formula; symmetry; system; theory; remark; result
the gas-phase dissociative ionization e⁻ + MoCp(OMe) → MoCp + OCH3⁺ (rearranged) + 2 e⁻; -; -; PBE0-D3(BJ)//ωB97X-D3(BJ); not checked against measurements; thermochemical threshold at 0 K 12.10 eV
single Mo atom adsorbed on a pseudomorphic Ru bilayer on Ir(111); -; -; r²SCAN+rVV10; "not checked against measurements; the program warned about an electronic state; the added element's arrangement is assumed"; activation energy for adatom hopping along the easiest direction 0.579 eV
dissociation of adsorbed Si₂H₆ into 2 adsorbed SiH₃ on the Si-terminated tetragonal WSi₂(112) surface; -; -; RPBE//rev-vdW-DF2; the reactant is unbound in this method, so this means little; ETS − EIS, with the adsorbed reactant as initial state 0.73 eV
third intermediate in the aqueous cleavage of the Si-N bond of Si(NH2)2F-NHSiH3 (a cluster model of silicon nitride) by acid hydrolysis with H3O⁺; -; "1 further explicit water, etchant at 1 mol/L, associative path; at this point: adduct"; B3LYP-D4/C-PCM; -; Si–N(leaving group) distance 1.977 Å
alpha-Al₂O₃; R3̄c; C_{Al}-Ca_{Al}, charge 0, C1 symmetry, local vibrational mode: the 3rd highest of 3, mostly of atoms other than the defect's C; r²SCAN; -; "fraction of the mode's kinetic energy on one O atom 1.33 Å from the defect C atom 0.37; fraction of the mode's kinetic energy on one O atom 1.25 Å from the defect C atom 0.28; fraction of the mode's kinetic energy on one O atom 1.29 Å from the defect C atom 0.27; mode kinetic energy fraction on the defect C 0.06"
gaseous Rh(NMe2)⁺; -; quartet, cation of: (dimethylamido)rhodium; ωB97X-D3(BJ); a ground state's spin is unsure; vibrational zero-point energy 2.194 eV
the gas-phase dissociation Se(SiH3)2 → Se(SiH3) + SiH3; -; -; ωB97M-V//ωB97X-D3(BJ); not checked against measurements; BDE(0 K) 3.25 eV
indium gallium oxide (amorphous, 1 In per 1 Ga); -; "O atom (bonded to 1 In and 2 Ga; 3.08 Å from the defect) at an O vacancy (charge +2; the missing O was bonded to 3 In and 1 Ga; nearest metals In at 2.2 Å, Ga at 2.3 Å, In at 2.5 Å, In at 2.6 Å and Ga at 3.8 Å)"; r²SCAN; "such values missed their lab check; a learned potential made the glass; the sign means little, as η is near 1"; "¹⁷O quadrupole coupling C_Q (eQV_zz/h) 4.17 MHz; electric field gradient asymmetry parameter 0.96"
low-density amorphous InGaZnO₄ (4.75 g/cm³); -; "O atom (bonded to 2 Ga and 1 Zn; 2.91 Å from the defect) at an O vacancy holding one H (charge -1; as H on metal; the missing O was bonded to 2 In and 1 Ga; nearest metals Ga at 1.7 Å, In at 1.9 Å, Ga at 3.3 Å, Zn at 3.6 Å and In at 3.7 Å)"; r²SCAN; "not checked against measurements; a learned potential made the glass; it may ionize in a larger cell; metals trap two of the electrons, and in HSE06 such forms are almost never as stable as charge +1; without the cell's charged background, about 0.2 eV higher per unit of positive charge; with the core hole its sign may differ"; "O 1s binding energy shift in the initial-state approximation, relative to the O mean in the pristine film -0.05 eV; initial-state oxygen 1s core-electron binding energy minus that of the same atom without the defect 0.09 eV"
single Rh atom adsorbed on TiN(111) with a complete O overlayer at the bulk-continuation N sites; -; -; transition-state theory on RPBE with r²SCAN+rVV10's prefactor; "the same calculation in r2SCAN+rVV10 missed its lab check on barriers; an idealized termination; only a scale, as the barrier is under 3 kT"; adatom hop rate per path along the easy diffusion direction at 400 °C 2.3e+11 s⁻¹
amorphous multicomponent oxide with In, Ga and Zn cations in a mole ratio of 2:1:1; -; "O atom (bonded to 2 In and 1 Zn; 3.76 Å from the defect) at interstitial H (charge -1; as a hydroxyl; nearest metals Ga at 2.3 Å, Zn at 2.5 Å, In at 2.7 Å, In at 2.8 Å and Zn at 2.8 Å)"; HSE06 on r²SCAN geometries; "such values missed their lab check; a learned potential made the glass; it may ionize in a larger cell; metals trap two of the electrons, and in HSE06 such forms are almost never as stable as charge +1; includes a lasting rearrangement of the glass"; ¹⁷O quadrupole coupling C_Q (eQV_zz/h) 5.76 MHz
indium zinc oxide (amorphous, 1 In per 1 Zn); -; "O atom (bonded to 2 In and 1 Zn; 2.01 Å from the defect) at an O vacancy (charge +2; the missing O was bonded to 3 In; nearest metals In at 1.9 Å, In at 2.1 Å, In at 2.6 Å, Zn at 2.9 Å and Zn at 3.3 Å)"; LAK on r²SCAN geometries; "such values missed their lab check; a learned potential made the glass"; ¹⁷O quadrupole coupling C_Q (eQV_zz/h) 5.92 MHz